When Li substituting for Au (site 4 of 5) in Mg3Au12In (P4/mmm) (1 in 24) is calculated with r2SCAN meta-GGA, the substitution energy is -0.62 eV.

When a substitutional Ta impurity at the Sn site in wurtzstannite SnZnCu₂S₄ (1-in-4 replacement) is calculated with DFT-LDA (remark: doubtful: it includes the strain energy of another functional's geometry), the substitution energy is -0.38 eV.